Crystal & Space group & Theory & Remark & Energy of mixing from Ta and W in the Pm-3n structure [meV/atom] \\
\hline
Ta$_5$W$_3$ & R32, no. 155 & vdW-DF-cx & doubtful: it includes the strain energy of another functional's geometry & 7.808 \\